Simulation summary

When a single Bi adatom at a close-packed step of Ni(100) is calculated with RPBE, the d(Ni)_min at the bottom of the step is 2.69 Å, the AIM atomic charge at the step's foot is 0.26 e and the Hirshfeld spin moment, absolute value, at the step's foot is 0.03 Bohr magnetons.